Calculated properties

crystal  space group  system  theory  net magnetic moment [μB/atom]
VO2  P-1  -  r2SCAN  0.33
NbRhCoGa  F-43m  (110) surface, 4.3 Å thick film  BEEF-vdW  0.00
KGdPdO3  C2/m  -  HSEsol  1.17
Mn4VFeAl2  P4/mmm  -  LDA  0.61
CaCoPdGe2  I-4m2  -  TASK  0.24
Co2Pd3  R-3m  (10-11) surface, 9.2 Å thick film  r2SCAN  1.00
MnFe5Co2  Cmm2  (010) surface, 3.9 Å film  HSE06  2.69
EuGa  C2/m  (001) surface, 5.2 Å thick film  PBEsol  3.55